Computed values

Compound; Symmetry; Case; Functional; Remark; Result
BaIrSbO6 (11-20) surface; P312, #149; 8.0 Å thick layer; HISS; doubtful: the run may have ended in a false, metastable or unconverged electronic or spin state; electron affinity 5.88 eV
Sr2VNbO6; C2/m, #12; lutetium replacing strontium, substitution level 1/6; GGA-PBEsol; -; "DOS near EF (about ±0.4 eV) 0.323 states/eV per atom; degree of spin polarisation around EF 57.64 %; net spin magnetic moment per cell 6.595 μB; highest spin magnetic moment among all atomic sites 1.504 μB"
Rb2ReCl6; Fm-3m; (111) surface, 17.2 Å film; r²SCAN; not the ground state; electron affinity 3.94 eV
LaAlTa2O8; Cm, #8; neutral aluminum monovacancy, supercell size: 48 atoms; SCAN+rVV10; -; "net spin magnetic moment per cell 1 μB; highest spin magnetic moment among all atomic sites 0.679 μB"
rhombohedral LaNiO3; -; -; HSE; -; "DOS near EF (about ±0.4 eV) 0.088 states/eV per atom; degree of spin polarisation around EF 100 %; highest spin magnetic moment among all atomic sites 1.212 μB"
Fe13SnGe2; P4/mmm; -; GGA-PBEsol; -; total magnetic moment per atom 1.65 μB/atom
MoSi2-type Ti2Pd; -; -; r2SCAN+SOC; -; DOS near EF (about ±0.4 eV) 0.688 states/eV per atom
InGaNAs; Pmm2, #25; neutral interstitial gallium, supercell size: 32 atoms; HSE; -; DOS near EF (about ±0.4 eV) 0.122 states/eV per atom